DFT results

According to r2SCAN, InFe₂Se₂ [C2/m, no. 12] has a maximum on-site magnetic moment of 3.00 μB, a μ_0M_s of 0.00 T, a magnitude of the spin polarisation P at the Fermi energy of 0.0 % and an E(lowest non-FM order) − E(FM) of -33 meV per magnetic atom.
At the r2SCAN level, Ni₇Co₂H [P3̄1m, no. 162] shows a maximum on-site magnetic moment of 2.00 μB, a μ_0M_s of 1.01 T, a magnitude of the spin polarisation P at the Fermi energy of 71 % and an E(lowest non-FM order) − E(FM) of 24.6 meV per magnetic atom.
According to r²SCAN+rVV10, BiMnO2Cl [Cm] has a maximum on-site magnetic moment of 4.04 μB, a μ_0M_s of 0.00 T and an E(lowest non-FM order) − E(FM) of -15.8 meV per magnetic atom.
At the r²SCAN+rVV10 level, Pb₃Gd₂Ca₃ [P6₃/mcm, no. 193] shows a maximum on-site magnetic moment of 7.32 μB, a μ_0M_s of 0.00 T, a magnitude of the spin polarisation P at the Fermi energy of 0.0 % and an E(lowest non-FM order) − E(FM) of -30 meV per magnetic atom.
At the r²SCAN+U level, Fe₃Na₅O₈ [P1, no. 1] shows a maximum on-site magnetic moment of 3.74 μB, a μ_0M_s of 0.17 T and an E(lowest non-FM order) − E(FM) of -88 meV per magnetic atom.
According to r²SCAN+U, RuFeBa₂O₆ [Fm3̄m, no. 225] has a maximum on-site magnetic moment of 3.94 μB, a μ_0M_s of 0.00 T and an E(lowest non-FM order) − E(FM) of -60.4 meV per magnetic atom.
According to r2SCAN, CoLiBO₃ [Cc, no. 9] has a maximum on-site magnetic moment of 2.40 μB, a μ_0M_s of 0.00 T and an E(lowest non-FM order) − E(FM) of -5 meV per magnetic atom.
According to r²SCAN+rVV10, PdRuF7 [P-1] has a maximum on-site magnetic moment of 1.46 μB, a μ_0M_s of 0.00 T and an E(lowest non-FM order) − E(FM) of -103 meV per magnetic atom.